DFT results

With r²SCAN, we obtain for the near-interfacial P_Si defect with H incorporated in SiO2-on-Si(001) (3.7 Å from interface 1 on the Si side) (remark: one site in one model; not checked against measurements) a binding energy (positive if bound) relative to interstitial H 7.1 Å into the Si (Fermi level at mid-gap of Si) of 0.63 eV and a binding energy (positive if bound) relative to interstitial H 7.1 Å into the Si (Fermi level at the CBM of Si) of 1.03 eV.